DFT results

| crystal | space group | functional | calculated smallest direct gap [eV] |
|---|---|---|---|
| Ga₂AlB₃N₂P₄ | Cm | ωB97X | 5.918 |